Computed values

At the DFT (PBEsol) level, bcc wolfram(111) (14.6 Å film) shows an electronic density of states near the Fermi level (within about 0.2 eV) of 0.434 states/eV per atom.
According to DFT (PBEsol), rhombohedral PtIr (space group R-3m, #166) has an electronic density of states near the Fermi level (within about 0.2 eV) of 1.345 states/eV per atom and a Fermi velocity averaged over the Fermi surface of 4.862 10⁵ m/s.
At the DFT (PBE) level, the (010) surface of PtNi2 (space group P21/m) (4.0 Å film) (remark: doubtful) shows an electronic density of states near the Fermi level (within about 0.2 eV) of 1.840 states/eV per atom.
At the DFT (PBE) level, the (100) surface of MnP-type NiSi (space group Pnma) (5.1 Å film) shows an electronic density of states near the Fermi level (within about 0.2 eV) of 0.759 states/eV per atom.
According to DFT (PBE), trigonal Ge<sub>2</sub>Sn(10-11) (space group P-3m1, #164) (3.5 Å film, hydrogen-capped) (remark: doubtful) has an electronic density of states near the Fermi level (within about 0.2 eV) of 0.025 states/eV per atom.
According to r2SCAN meta-GGA, monoclinic Hf<sub>5</sub>ZrN<sub>6</sub>(100) (space group C2/m, #12) (14.5 Å film) has an electronic density of states near the Fermi level (within about 0.2 eV) of 0.375 states/eV per atom.
According to DFT (PBE), orthorhombic ordered Hf<sub>0.5</sub>Ti<sub>0.5</sub>N(010) (space group Pmmn, #59) (6.6 Å film) has an electronic density of states near the Fermi level (within about 0.2 eV) of 0.340 states/eV per atom.
At the DFT (PBE) level, a (110) film of CoFe (about 10 Å thick, with Pt for the outermost Fe) shows an electronic density of states near the Fermi level (within about 0.2 eV) of 0.890 states/eV per atom, an electron spin polarization in an energy window around E<sub>F</sub> of -56.45 % and a largest local magnetic moment (spin contribution) of 2.759 μB.
According to r2SCAN meta-GGA, cubic AuPdZn<sub>2</sub>(110) (space group Fm-3m, #225) (4.4 Å film) (remark: doubtful) has an electronic density of states near the Fermi level (within about 0.2 eV) of 0.293 states/eV per atom.
According to DFT (PBE), the (0001) surface of Nb3Te4 (space group P63/m) (9.1 Å film) has an electronic density of states near the Fermi level (within about 0.2 eV) of 0.817 states/eV per atom.
According to revPBE, the (001) surface of Fe4Ni (space group I4/mmm) (7.1 Å film) has an electronic density of states near the Fermi level (within about 0.2 eV) of 1.296 states/eV per atom, an electron spin polarization in an energy window around E<sub>F</sub> of -77.71 % and a largest local magnetic moment (spin contribution) of 3.043 μB.
At the r2SCAN meta-GGA level, beta-strontium disilicide(100) (6.6 Å film) (remark: doubtful) shows an electronic density of states near the Fermi level (within about 0.2 eV) of 0.419 states/eV per atom.
At the DFT (PBEsol) level, tetragonal ordered Hf<sub>0.5</sub>Ti<sub>0.5</sub>C(110) (space group P4/mmm, #123) (4.5 Å film) shows an electronic density of states near the Fermi level (within about 0.2 eV) of 0.131 states/eV per atom.
According to rev-vdW-DF2, monoclinic HfTaSe<sub>4</sub> (space group P2/m, #10) has an electronic density of states near the Fermi level (within about 0.2 eV) of 0.352 states/eV per atom.
According to r2SCAN meta-GGA, PbCdSnTe3 (space group P3m1) has an electronic density of states near the Fermi level (within about 0.2 eV) of 0.023 states/eV per atom.
According to DFT (PBEsol), the (101) surface of θ-Al2Cu (space group I4/mcm) (9.5 Å film) has an electronic density of states near the Fermi level (within about 0.2 eV) of 0.403 states/eV per atom.
According to DFT (PBE), orthorhombic CoNiB<sub>2</sub>(010) (space group Amm2, #38) (8.6 Å film) has an electronic density of states near the Fermi level (within about 0.2 eV) of 0.518 states/eV per atom.
According to DFT (PBEsol), MnP-type chromium(III) phosphide (space group Pnma, #62) has an electronic density of states near the Fermi level (within about 0.2 eV) of 0.817 states/eV per atom.
According to rev-vdW-DF2, a sheet of VSe2 (space group P-3m1) (1 layer) (remark: not the ground state) has an electronic density of states near the Fermi level (within about 0.2 eV) of 0.657 states/eV per atom, an electron spin polarization in an energy window around E<sub>F</sub> of -14.29 % and a largest local magnetic moment (spin contribution) of 0.418 μB.
According to DFT (PBE), Pb2CGe (space group R3m) has an electronic density of states near the Fermi level (within about 0.2 eV) of 0.273 states/eV per atom and a Fermi velocity averaged over the Fermi surface of 5.456 10⁵ m/s.
According to DFT (PBE), monoclinic Hf<sub>2</sub>WTiC<sub>4</sub>(010) (space group C2/m, #12) (6.4 Å film) has an electronic density of states near the Fermi level (within about 0.2 eV) of 0.411 states/eV per atom.
According to DFT-LDA, monoclinic ordered NiGe<sub>0.5</sub>Si<sub>0.5</sub>(100) (space group P2<sub>1</sub>, #4) (18.2 Å film) has an electronic density of states near the Fermi level (within about 0.2 eV) of 0.384 states/eV per atom.
According to DFT (PBE), rhombohedral NbSiC<sub>2</sub> (space group R3m, #160) has an electronic density of states near the Fermi level (within about 0.2 eV) of 0.470 states/eV per atom and a Fermi velocity averaged over the Fermi surface of 3.297 10⁵ m/s.
According to DFT (PBE), tetragonal BaIn<sub>4</sub>(100) (space group I4/mmm, #139) (9.9 Å film) has an electronic density of states near the Fermi level (within about 0.2 eV) of 0.493 states/eV per atom.
According to DFT (PBE), rhombohedral Au<sub>2</sub>In<sub>3</sub>Sn(11-20) (space group R3m, #160) (4.6 Å film) (remark: doubtful) has an electronic density of states near the Fermi level (within about 0.2 eV) of 0.561 states/eV per atom.
According to r2SCAN meta-GGA, blue gold (AuIn<sub>2</sub>) has an electronic density of states near the Fermi level (within about 0.2 eV) of 0.335 states/eV per atom and a Fermi velocity averaged over the Fermi surface of 11.97 10⁵ m/s.
At the DFT (PBEsol) level, cubic BeFeCoSi(110) (space group F-43m, #216) (5.6 Å film) (remark: doubtful) shows an electronic density of states near the Fermi level (within about 0.2 eV) of 1.029 states/eV per atom.
At the DFT (PBEsol) level, C40 tantalum disilicide(11-20) (space group P6<sub>2</sub>22, #180) (8.7 Å film) shows an electronic density of states near the Fermi level (within about 0.2 eV) of 0.324 states/eV per atom.
At the DFT (PBEsol) level, monoclinic RuCoSi<sub>2</sub> (space group P2<sub>1</sub>, #4) shows an electronic density of states near the Fermi level (within about 0.2 eV) of 0.567 states/eV per atom, an electron spin polarization in an energy window around E<sub>F</sub> of -13.11 % and a largest local magnetic moment (spin contribution) of 0.591 μB.
According to r2SCAN meta-GGA, tetragonal RuNiAl<sub>2</sub>(110) (space group P4/mmm, #123) (10.5 Å film) has an electronic density of states near the Fermi level (within about 0.2 eV) of 0.494 states/eV per atom.
According to DFT-LDA, the (010) surface of Ag3Zn (space group C2/m) (8.5 Å film) has an electronic density of states near the Fermi level (within about 0.2 eV) of 0.318 states/eV per atom.
At the DFT (PBE) level, monoclinic NiPt(100) (space group C2/m, #12) (8.7 Å film) shows an electronic density of states near the Fermi level (within about 0.2 eV) of 1.627 states/eV per atom, an electron spin polarization in an energy window around E<sub>F</sub> of -63.08 % and a largest local magnetic moment (spin contribution) of 0.858 μB.